Calculated properties

We ran SevenNet-0 (machine-learned potential) on the CoNiSi2 (010) surface in #26 (17.3 Å film) and found that its E_surf is 2.73 J m-2.
When WCrP2 in #156 is calculated with PET-OMat-S (machine-learned potential), the bulk elastic modulus is 198 GPa.
We ran LDA on the (11-20) surface of VMoN2 in P63/mmc (4.2 Å film) and found that its E_surf is 3.20 J m-2.
When MgHg3Ge2Se8 in #5 is calculated with PET-OMat-S (machine-learned potential), the volume per atom is 28.0 Å³ per atom.